At the r²SCAN+rVV10 level, an O atom (in O3Ru; bonded to Ru) of reacted RuO4 (split into O2Ru (on Ge and Si), O (on Ge and Si) and O (on Si)) on dimerized (100) surface of Si<sub>0.5</sub>Ge<sub>0.5</sub> with (2×1) periodicity and one chlorine atom adsorbed on each dimer atom (coverage 0.82 per nm²) (remark: one random arrangement of the alloy; other products may be lower) shows a bonded O–Ru distance of 1.63 Å and a z − z(top heavy atom of the adsorbate-free surface) of 0.8 Å.

At the r²SCAN+rVV10 level, an O atom (bonded to Ru, and to Si of the surface; one of 2 alike) of intact adsorbed RuO4 on H-capped Si(110) with H bonded 1:1 to the top-layer Si atoms (coverage 0.80 per nm²) (remark: at best metastable, as a reacted form is lower; a bond of the surface opens) shows a bonded O–Ru distance of 1.89 Å, an O–Si(surf) bond length of 1.70 Å and a z − z(top heavy atom of the adsorbate-free surface) of 2.6 Å.